Crystal	Space group	Method	Remark	Formation energy [eV per atom]
Ni$_2$TaTi$_3$	Fmm2	mBEEF	doubtful: it includes the strain energy of another functional's geometry	-0.29